Computed values

- HfTiVTa2C5 [Pm], +2.4% biaxial strain in the (001) plane: MACE-MPA-0 (machine-learned potential) energy relative to the unstrained cell 21.86 meV/atom, mean in-plane stress, positive in tension 13.02 GPa
- cubic CsFeO2: HLE17 (remark: not the ground state) magnetic moment 1.25 μB per atom
- Nb4AlGeC2 [P-6m2]: r²SCAN volume 14.5 Å³ per atom
- La2Zn3Cd5 [C2]: PBEsol density of states within about 0.2 eV of the Fermi level 0.553 states/eV per atom
- Sr2CdBi2 [Cmc21]: TASK hole mass (harmonic mean over directions) 0.191 m_e
- RbMg4As3 [P4/mmm], on the lattice of RbMg4Sb3: PBEsol+D3(BJ) computed smallest direct gap 0.919 eV
- NaScSe2 [P3m1]: r²SCAN formation energy -1.77 eV per atom
- PbZn4Te5 [R-3m]: BLYP (remark: doubtful) density of states within about 0.2 eV of the Fermi level 0.304 states/eV per atom
- BeHg3TeS3 [Amm2]: PBEsol+D3(BJ) reflectance at 589 nm 31.93 %, refractive index at 589 nm 3.372, extinction coefficient at 589 nm 0.837, refractive index at 193 nm 2.049, extinction coefficient at 193 nm 1.896
- WNiRu [Cmmm]: PBEsol density of states within about 0.2 eV of the Fermi level 1.048 states/eV per atom
- Ni3Pd [Imm2]: WC (remark: doubtful: it includes the strain energy of another functional's geometry) formation energy 0.09 eV per atom
- CuSiF6 [P-31c]: SevenNet-0 (machine-learned potential) (remark: without LO-TO splitting) highest zone-center phonon 624 cm⁻¹
- Mn3Ni7 [C2/m]: MACE-MPA-0 (machine-learned potential) (remark: not the ground state) volume 11.6 Å³ per atom
- CdMnSe2 [Cm], -1.6% biaxial strain in the (001) plane: PBEsol volume 25.4 Å³ per atom
- Si3Ge7 [I-4m2], +0.8% uniaxial strain along [100]: PBEsol computed smallest direct gap 0.192 eV
- ScHfAl4 [F-43m]: AM05 volume 17.3 Å³ per atom